DFT results

1. Ba2CuZn (space group P6_3/mmc, hexagonal), (10-10) face, 11.5 Å slab: WC (remark: doubtful) DOS near EF (about ±0.2 eV) 0.717 states/eV per atom
2. Mg2Se2Te3Zn3 (space group R3m, rhombohedral): HSE06 ΔHf -0.9 eV per atom
3. Sc2SiZn3 (space group Fmmm, orthorhombic): r2SCAN lattice parameter a 6.517 Å, b lattice parameter 8.447 Å, lattice parameter c 14.61 Å
4. MnFe6Co7 (space group P2/m): PET-OMat-S (machine-learned potential) ΔHf 0.0 eV per atom
5. Cs2I6Th (space group Fm-3m, cubic), (111) face, 13.7 Å slab: HSE03 calculated bandgap energy 3.9 eV
6. MgO3V (space group Cmcm, orthorhombic), (010) face, 15.2 Å slab: r2SCAN+rVV10 ionization energy 5.2 eV
7. SeSiU (space group I4/mmm, tetragonal): PBEsol lattice parameter a 3.851 Å, lattice parameter c 15.88 Å
8. Mn2SiY (space group R3m, rhombohedral), (11-20) face, 9.6 Å slab: PBEsol (remark: doubtful) electron work function 4.0 eV
9. Li2O4Te (space group P4_122, tetragonal): SCAN ΔHf -1.8 eV per atom
10. HfRhScZn (space group P4mm, tetragonal), (110) face, 9.1 Å slab: optPBE-vdW electron work function 4.0 eV
11. Cl6Rb2Re (space group Fm-3m, cubic), (111) face, 17.2 Å slab: HSE06 (remark: not the ground state) ionization energy 6.5 eV
12. CsIn2O2Rb (space group Cm, monoclinic): PBEsol min. optical phonon freq. at Γ (imag. as negative) 50.50 cm-1
13. Cd3Hg2Se2Te3 (space group Cm), neutral Te vacancy (next to 4 Cd), 30-atom cell: r2SCAN average outward displacement of the defect's nearest neighbors -0.326 Å, max. displacement of host atoms 1.485 Å
14. GeS2Se4Sn2, free-standing 2D crystal: HSE06 calculated widest band gap in the vicinity of the Fermi level 1.244 eV, calculated occupied-unoccupied gap 1.244 eV
15. BaGa2Ir (space group P6_3/mmc, hexagonal), neutral point defect Ir_i, periodic cell with 32 atoms: r2SCAN DOS near EF (about ±0.4 eV) 0.524 states/eV per atom
16. AgAu7Ga2Sb2 (space group I4/mmm, tetragonal), neutral point defect Vac_Sb, 24-atom supercell, elemental reference states: PBEsol formation energy E_f 0.9 eV
17. AuBe12 (space group I4/mmm, tetragonal), point defect Cd_Au, 1 of 4 replaced: AM05 DOS near EF (about ±0.4 eV) 0.255 states/eV per atom
18. monoclinic O2Zr (space group P2_1/c, monoclinic), point defect In_Zr, 1 of 16 replaced: LDA (remark: doubtful: it includes the strain energy of another functional's geometry) substitutional energy 8.3 eV
19. AlAs2In4Sb3 (space group Imm2, orthorhombic), (100) face, 8.9 Å slab: r2SCAN mean nearest-neighbour distance 2.675 Å, film thickness t from the outermost nuclear positions 7.736 Å, smallest interatomic separation 2.433 Å
20. SrCoSi (space group P4/nmm): r2SCAN+SOC DOS near EF (about ±0.4 eV) 0.552 states/eV per atom
21. Hf2Zr3C5 (space group C2/m), (100) surface, 14.2 Å film: HISS electron work function 3.6 eV
22. BaF12Rh2 (space group P-1, triclinic), free-standing 2D crystal, 2 monolayers: rVV10 max. atomic spin moment ms 1.003 μ_B
23. PbSSe3Sn2Zn (space group P1, triclinic): PBEsol energy relative to the composition-weighted average of PbSn2ZnS4 and PbSn2ZnSe4 in their Cm forms 10.29 meV per atom
24. BaAuZn2Ge (space group I4mm), neutral Ba vacancy, 25-atom cell: HSE06 DOS near EF (about ±0.4 eV) 0.325 states/eV per atom
25. CaPd7 (space group Fm-3m, cubic): r2SCAN+rVV10 DOS near EF (about ±0.4 eV) 1.099 states/eV per atom
26. Ag2HgI4 (space group I-42m, tetragonal), (101) face, 22.6 Å slab: PBEsol ionization energy 5.8 eV
27. MoP2 (space group Cmc2_1, orthorhombic), point defect Cd_Mo, 1 of 12 replaced: rev-vdW-DF2 DOS near EF (about ±0.4 eV) 0.253 states/eV per atom
28. In3Ir2TiZr2 (space group Amm2, orthorhombic), point defect Ta_Zr, 1 of 6 replaced: vdW-DF3-opt2 DOS near EF (about ±0.4 eV) 0.509 states/eV per atom
29. Ca2Mg5Y (space group I4/mmm, tetragonal): LDA DOS near EF (about ±0.2 eV) 0.694 states/eV per atom
30. Nb2Fe3Co (space group P63/mmc), Cu substituting for Fe, 1 in 18: r2SCAN+rVV10 (remark: doubtful: it includes the strain energy of another functional's geometry) substitutional energy 0.4 eV
31. AuO4P (space group C2/c, monoclinic): HSE06 cell volume per atom 15 A^3/atom
32. Bi2Hf (space group P4/nmm, tetragonal): HSE12s+SOC cell volume per atom 27 A^3/atom